Calculated properties

* GaO₆Sm₃ (Cmc2₁, #36), (221) surface plane: r2SCAN (remark: may be polar) surface energy 1.21 J/m²
* 1T-tantalum ditelluride (P-3m1, #164), (0001) surface plane: r²SCAN+D4 surface energy 0.15 J/m²
* Mn₇N₂Zn (P4/mmm, #123): r2SCAN mean atomic volume 12.2 Å³/atom
* LiPd3Si2 (P21/m): r2SCAN magnetization M 0.00 Bohr magnetons per atom
* Bi₇MoS₄₈Sb₂₄ (Cm, #8): r²SCAN+rVV10 mean atomic volume 24.8 Å³/atom
* tetragonal Cl₅CsPb₂, (101) surface plane: r²SCAN+rVV10 surface energy 0.28 J/m²
* Cu8Cd3RhSn4Te8Se8 (Imm2): r²SCAN+rVV10 heat of formation -0.28 eV/atom
* HfNbTe₄ (P-3m1, #164), (0001) surface plane: r2SCAN H₂O adsorption energy ΔE_ads in the molecular state from r2SCAN -0.10 eV
* Th2Cu2Sn (P4/mbm): r2SCAN bulk modulus B0 91 GPa
* K₂Nb₃Se₆ (Amm2, #38): r²SCAN+rVV10 bulk modulus B0 53 GPa
* Ca₃NSn (Pm-3m, #221): r2SCAN (remark: another defect is cheaper) lowest antisite pair formation energy 3.40 eV
* MgSe₃Zn₂ (Cc, #9), (101) surface plane: r2SCAN surface energy 0.46 J/m²